Calculated properties

bare TiN(100) versus amorphous SiO2 with 4.1 OH per nm², initial uptake of HfCl4 after the inhibitor butanethiol (100 Pa; a full layer wherever it stays), 10 Pa precursor partial pressure by transition-state theory on optB88-vdW//r2SCAN+rVV10 (no better than guessing on published processes) (remark: r2SCAN+rVV10 missed its lab check on sticking probabilities; first steps on ideal surfaces, not a film's selectivity; one patch of a glass that a learned potential made; the slab has a lower form; this approach missed its lab check on selectivity; uptake on TiN(100) is rough) => log10 of the uptake rate on TiN(100) over that on SiO2 (150 °C) -32.4, log10 of the uptake rate on TiN(100) over that on SiO2 (250 °C) -27.2, log10 of the uptake rate on TiN(100) over that on SiO2 (350 °C) -23.8